Computed values

With DFT (PBEsol), we obtain for Al(2 ML)/Ru(0001) (pseudomorphic) (remark: the added element's arrangement is assumed) a work function Φ of 3.97 eV.
With r2SCAN+rVV10, we obtain for the reaction Si-N + H2O → Si-OH + H-N of one molecule with one Si-N bond in amorphous Si4O5N2 (at one 1.76 Å bond picked as typical, with the attacked Si bonded to 3 O and 1 N, and the leaving N to 3 Si at angles of 111° and 119° to the bond, before the molecule comes) (remark: a learned potential made the glass) an atoms-in-molecules (AIM) charge on the Si undergoing attack of 3.22 e and a Bader effective charge of the departing N atom of -2.31 e.
With PBEsol ΔSCF on r2SCAN+rVV10 geometries, we obtain for a surface Mo atom (bonded to 10 Mo, and to O and N of the adsorbate; level with the adsorbate-free surface's top heavy atom) beside intact adsorbed NO on bare Mo(110) (coverage 0.89 per nm²) a binding energy of the Mo 3d5/2 photoemission line (zero at the Fermi level, calibrated using one measured line) of 228.02 eV and a Mo 3d5/2 binding energy shift relative to the substrate peak of 0.12 eV.
With LAK on r2SCAN geometries, we obtain for an H atom (of a hydroxyl; nearest O at 0.997 and 1.67 Å; its O has In at 2.27 Å (which has 5 O), In at 2.31 Å (6 O), In at 2.31 Å (5 O)) at interstitial H (charge -1; as a hydroxyl; nearest metals In at 2.6 Å, In at 2.6 Å, Ga at 2.7 Å, Ga at 2.8 Å and In at 2.8 Å) in InGaZnO4 in a low-density amorphous state at 5.24 g/cm³ (remark: such values missed their lab check, which had only other elements; a learned potential made the glass; metals trap two of the electrons, and in HSE06 such forms are almost never as stable as charge +1) an electric quadrupole coupling constant C_Q of the ²H nucleus of 0.198 MHz and an EFG tensor asymmetry of 0.03.
With HSE06 (relaxed in HSE06), we obtain for a defect of charge +2 consisting of holes self-trapped as a peroxide in non-crystalline In2O3 (on atoms within a few Å of an O site at the top of the valence band, originally bonded to In at 2.06 Å, In at 2.15 Å, In at 2.17 Å) (remark: a learned potential made the glass; not checked against measurements, and a related check on crystals missed; one site in one model) an effective two-electron correlation energy (U_eff) of -0.61 eV.
With rev-vdW-DF2, we obtain for CH2CCH2 adsorbed on Al-terminated θ-CuAl2(001) (remark: this method missed its lab check) a binding energy to the surface (negative if bound) of -2.15 eV and a reaction energy of formation from gaseous CH4 and gaseous H2 of 2.56 eV.
With ωB97M-V//r2SCAN+rVV10, we obtain for the reaction O-[C4H12NSi]* + Zr(NMe2)4 → O-Zr(NMe2)3* + [C4H12NSi]NMe2 (Zr(NMe2)4 = tetrakis(dimethylamido)zirconium) at a full inhibitor layer of bis(dimethylamino)dimethylsilane (bound by SiMe2(NMe2)2 + H* → SiC4H12N* + C2H7N; 2.1 per nm²) on a-SiO2 with a surface OH coverage of 4.1 per nm² (1.45 nm² cell) (remark: not checked against measurements; an unconfirmed saddle; one patch of a glass that a learned potential made; the slab has a lower form) a ΔETS (vs. separated reactants) of 0.85 eV and an activation energy from the adsorbed state of 1.66 eV.
Calculations on the aq. reaction producing H2O + SiH(GeH3)2(OSiH3) from H2O2 + SiH(GeH3)2(SiH3) (undissociated molecules at 1 mol/L in pure water, no explicit solvent) with LC-ωPBE-D3(BJ)/SMD//B3LYP-D4 (remark: checked against only a few measurements) yield a ΔG_rxn at 25 °C of -470.2 kJ mol⁻¹.
Calculations on the titanium–zirconium neutral-atom pair in isolation (lowest electronic state found, head-on collision, by centre-of-mass energy) with scalar-relativistic r2SCAN (remark: not checked against measurements; r2SCAN's free Ti atom has a configuration that isn't the lowest in CCSD(T); r2SCAN's free Zr atom has a configuration that isn't the lowest in CCSD(T)) yield a r_min(E = 1 eV) of 1.678 Å, a r_min(E = 3 eV) of 1.604 Å, a r_min(E = 10 eV) of 1.460 Å, a r_min(E = 30 eV) of 1.274 Å, a r_min(E = 100 eV) of 1.031 Å and a r_min(E = 300 eV) of 0.805 Å.
Calculations on solid Ir(C12H21Si)(C2H4)2 (C12H21Si has SMILES Cc1c(C)c([Si](C)(C)C)[c-](C)c1C) (molecular crystal, space group P-1, 2 formula units per primitive cell, hypothetical packing copied from the Rh analogue) with rev-vdW-DF2 yield a mean Ir–C bond distance of 2.195 Å, a shortest intermolecular H···H distance of 2.10 Å, a shortest non-bonded C...H distance between molecules of 2.75 Å, a shortest intermolecular C···C distance of 3.45 Å and a shortest non-bonded Ir...C distance between molecules of 4.29 Å.
With HSE06-D3(BJ) on r2SCAN+rVV10 geometries, we obtain for one HF molecule on free-standing monolayer 1H-WSe2 with two Se vacancies, one in each face and as close as they can be (in its physisorption well) (remark: the molecule can also react with the sheet) a calculated electronic bandgap at the Gamma point (periodic sheet, 79 atoms) of 1.65 eV.
With transition-state theory on optB88-vdW//r2SCAN+rVV10, we obtain for SiH2I2 adsorbed on TiN (100), bare (1.16 nm² cell) (remark: not checked against measurements) an Ea(molecular desorption, 250 °C) in the Arrhenius rate law of 2.30 eV, a lg(k_des/s⁻¹), molecular desorption, T = 150 °C of -10.9, a lg(k_des/s⁻¹), molecular desorption, T = 250 °C of -5.6, a lg(k_des/s⁻¹), molecular desorption, T = 350 °C of -2.1 and a lg(k_des/s⁻¹), molecular desorption, T = 450 °C of 0.5.
Calculations on a Zn atom (neighbours O at 1.91, 1.95 and 2.06 Å; nearest metal Zn at 2.55 Å; 2.67 Å from the defect) with the most spin in its sphere at an O vacancy holding one H (charge 0; as H on metal; the missing O was bonded to 1 Ga and 2 Zn; nearest metals Ga at 1.6 Å, Zn at 2.1 Å, Zn at 2.9 Å, Zn at 3.1 Å and Zn at 3.5 Å) in amorphous Ga-Zn-O with Ga:Zn = 1:5 with r2SCAN meta-GGA (remark: a learned potential made the glass; this form is never the stable one in HSE06) yield an atomic s spin population ρs in the PAW sphere of 0.073 electrons, a p-electron spin moment of the atom within its PAW sphere of 0.071 electrons and a d-projected spin population within the atomic PAW sphere of 0.000 electrons.
Calculations on the aqueous-phase conversion of [Zr(OH)3(H2O)3]⁺ to [Zr(OH)4(H2O)2] with release of H⁺ with ωB97M-V/SMD//B3LYP-D4 with 12 explicit outer waters (remark: this method missed its lab check; the method's mean absolute error on like measurements is 1.6 log units) yield a pKa (25 °C) of 5.9 and a standard Gibbs free energy of reaction at 25 °C of 33.7 kJ mol⁻¹.
With rev-vdW-DF2, we obtain for O2 adsorbed on the (111) face of iridium with an existing adlayer of 1.2 EtCp/nm² (1.61 nm² cell) a net adsorbate charge (Bader partitioning of the electron density) of -0.78 e, a ΔWF on adsorption of 0.14 eV and a highest adsorbate normal-mode frequency (harmonic approximation) of 639 1/cm.
Calculations on B(NMe2)3 adsorbed on hydroxylated α-Al2O3(0001), with 15.3 bridging OH per nm² (coverage 0.73 per nm², intact) with r2SCAN+rVV10 yield a Bader net charge on the adsorbed molecule or its fragments of 0.01 e and an adsorption-induced vacuum level shift of -0.04 eV.
Calculations on KRh2As2 [I4/mmm, no. 139] (r2SCAN structure) with LAK yield a ⟨vF⟩ of 5.91 ×10⁵ m/s.
Calculations on F⁻-induced Si-O bond rupture with NH4⁺ present in the Si(OH)F2-OSiH3 cluster model of SiO2 in aqueous media (3 further explicit waters, etchant at 1 mol/L, its parts already together, associative path) with ωB97M-V/C-PCM//B3LYP-D4 (remark: this method missed its lab check) yield a free energy of the pre-reaction complex with respect to the isolated reactants at 25 °C of 9.0 kJ mol⁻¹, a Gibbs free energy of the first transition state (Si-F bond formation) relative to the separated reactants at 25 °C of 17.4 kJ mol⁻¹, a Gibbs free energy of the first intermediate (adduct) relative to the separated reactants at 25 °C of -12.9 kJ mol⁻¹, a Gibbs free energy change ΔG on going from the separated reactants to the second TS (Si–O bond formation) at 25 °C of 17.1 kJ mol⁻¹, a Gibbs free energy of the second intermediate (adduct) relative to the separated reactants at 25 °C of 11.0 kJ mol⁻¹ and a ΔG‡ of TS3 (step with 3 H transfers) with respect to the separated reactants at 25 °C of 55.3 kJ mol⁻¹.
Calculations on cerium-doped Hf0.5Zr0.5O2 in the polar Pca2_1 phase, Ce on 6.25% of cation sites ((001) film at +3% biaxial strain, one quasi-random Hf15Zr15Ce2O64 cell) with r2SCAN+rVV10 yield a V/N_cation of 35.47 Å^3, an average polar anion displacement relative to the fluorite structure of 0.237 Å and an average in-plane stress (positive = tensile, negative = compressive) of 11.0 GPa.
Calculations on interstitial hydrogen near the 4H-SiC(1-100)/SiO2 interface (5.6 Å into the amorphous SiO2 from interface 2, bonded to 1 O at charge +1, bonded to 1 Si at charge -1, Fermi level at the VBM of 4H-SiC, against H2 molecules) with HISS (remark: one site in one model; the H stays a proton, with its electrons on the stack's own atoms; not checked against measurements) yield a defect formation energy in charge state 0 of 2.27 eV.
With HSE06 hybrid DFT, we obtain for F on O's site in amorphous In-Zn oxide (In:Zn = 1:1) (remark: a learned potential made the glass; not checked against measurements; some sites trap no further electrons; some of its traps are shallow in r2SCAN, and may ionise in a larger cell) a standard deviation of the ε(+1/-1) transition level across defect sites of 0.57 eV.
Calculations on an O_i center in ferroelectric orthorhombic hafnia (charge +1, spin 1/2, about C1 symmetry, nucleus: O with 4 Hf at 2.13 to 2.30 Å, 2.54 Å from the atom with the most spin) with r2SCAN on HSE06 geometries (remark: this charge is never the stable one; the electron may be partly the host's own) yield a CQ(¹⁷O) of -1.24 MHz and an integrated spin magnetization in the atom's Voronoi volume of 0.018 electrons.
Calculations on the reaction N-H* + SiH2(NHtBu)2 → N-SiH(NHtBu)2* + H2 (first ligand exchange) on β-Si3N4(0001) with 6.0 NH2 and 6.0 NH per nm² (1.50 nm² cell) with RPBE//r2SCAN+rVV10 (remark: not checked against measurements) yield an E_ads before reaction (negative = bound) of 0.36 eV, a reaction energy with reactants and products at infinite separation of 0.28 eV, a ΔE (separated reactants → adsorbed products, before desorption) of 0.31 eV and a volatile by-product desorption energy of -0.03 eV.
Calculations on carbon [Fd-3m, no. 227] (in uniaxial strain normal to (110), lateral lattice held) with r2SCAN meta-GGA yield a volume strain εV in tension at ε = 1.2% of 1.2 %, a volume strain εV in tension at ε = 3% of 3.0 %, a volume strain εV in tension at ε = 6% of 6.0 %, a volume strain εV in tension at ε = 9% of 9.0 %, a volume strain εV in tension at ε = 12% of 12.0 % and a volume strain εV in tension at ε = 15% of 15.0 %.
Calculations on an Mo atom occupying an W site in amorphous WSi2 (mean over sites) with r2SCAN meta-GGA (remark: not checked against measurements; a learned potential made the glass; sites were chosen for an easy hop of the host's atom) yield an Eb(solute–V_W), neighbouring pair, positive for attraction of 0.03 eV, a ΔE‡ for the hop into a neighboring W vacancy of 2.17 eV and a vacancy-assisted diffusion activation energy measured from the W self-diffusion value (difference of migration barriers, less the binding to the vacancy) of -0.21 eV.
With optB88-vdW on rev-vdW-DF2 geometries, we obtain for an ordered monolayer of the phosphonic acid C6H7O3P (R-PO(OH)2 → RPO3H* + ½ H2, R = phenyl) on clean W(110) (3.54 molecules per nm², 1 per cell) (remark: not checked against measurements; noisy by about 0.05 eV) a bare-substrate work function of 5.06 eV.
Calculations on gaseous GaCpCl2 (name: dichloro(cyclopentadienyl)gallium) with binary-encounter-Bethe (BEB) theory on Hartree-Fock orbitals with an ωB97M-V threshold (remark: not checked against measurements) yield a σ_max (total electron-impact ionization) of 18.9 Å² and an incident electron energy at maximum ionization cross section of 74 eV.
With PBE0-D3(BJ)/SMD//B3LYP-D4, we obtain for H3O⁺-assisted cleavage of the Si–O bond by HF in water for the Si(OSiH3)2F-OSiH3 cluster model of SiO2 (3 further explicit waters, etchant at 1 mol/L, its parts already together, associative path) (remark: this method missed its lab check; the change with temperature is unreliable) a log10 of the per-bond transition state theory rate in s⁻¹ at 80 °C with 1 M preformed etchant complex of 0.5.
With RPBE//r2SCAN+rVV10, we obtain for the etch step (*Si)2(*SiCl)SiCl + HCl(g) → (*Si)(*SiCl)SiCl2 + *SiH (HCl breaking the Si-Si back bond; biaxially strained by -2%) on Cl-Si(100) surface (2×1, 1 Cl on each dimer atom) (1.14 nm² cell) (remark: not checked against measurements) an E_ads of the reactant (negative if bound) of 0.06 eV and an energy change on forming the product from the separated reactants of 1.13 eV.
With r2SCAN meta-GGA, we obtain for a Mn_Mo center in tetragonal molybdenum disilicide (remark: not checked against measurements) an algebraically smallest eigenvalue of Pij, the elastic dipole tensor (positive if the crystal expands) of -8.1 eV, a median of the three elastic dipole tensor eigenvalues (positive when the crystal tends to expand) of -5.1 eV and a highest principal component of the elastic dipole tensor, P_max (positive for expansion of the host) of -5.1 eV.
Calculations on the post-reaction complex of the ligand exchange NbI5 + Zn(C2H5)2 → Nb(C2H5)I4 + Zn(C2H5)I in the gas phase (singlet) with PBE0-D3(BJ)//ωB97X-D3(BJ) (remark: not checked against measurements) yield a ΔH_298 with respect to the isolated reactants of -127.8 kJ mol⁻¹.
Calculations on wurtzite AlN with Ca on 8.33% of the cation sites and Ti on 8.33% of the cation sites ((0001) film at 0% biaxial strain, one quasi-random Al40Ca4Ti4N48 cell) with DFT (PBEsol) (remark: not checked against measurements) yield an ε⊥^S (static, E ⊥ c) of 9.60 and an εzz (static, z ∥ c) at constant strain of 12.18.